| formula | space group | system | method | formation enthalpy [eV] |
|---|---|---|---|---|
| MnAu2 | Pnma | neutral Mn vacancy, 24-atom cell, Au-rich | PET-OMat-S (machine-learned potential) | 0.36 |